{"compound": "bare a-InGaZnO4 surface", "system": "surface Ga atom (bonded to 4 O, and to N of the adsorbate; 2.0 Å below the adsorbate-free surface's top heavy atom) beside intact adsorbed In(NMe2)3, 0.86 nm⁻² coverage", "method": "r²SCAN+rVV10", "remark": "one small patch, and a learned potential made the glass", "shortest bond length Ga-O [Å]": 1.83, "longest bond length Ga-O [Å]": 2.03, "bond length Ga-N (to the adsorbate) [Å]": 2.12}